DFT results

MACE-MPA-0 (machine-learned potential) gives Ca2Mg4AsBi3 (space group Cm, no. 8) (-1.2% uniaxial deformation along [001]) a mean atomic volume of 29 Å^3/atom.